DFT results

## Re₃VZrHf (P6₃mc), -1.5% (0001) biaxial strain
PBE results
average volume per atom: 16.9 A^3/atom